RPA@r²SCAN predicts that ordered LiAgSe0.5S0.5 (Pm) has a formation energy referenced to the Pmn21 phases of LiAgS and LiAgSe of 5.852 meV per atom.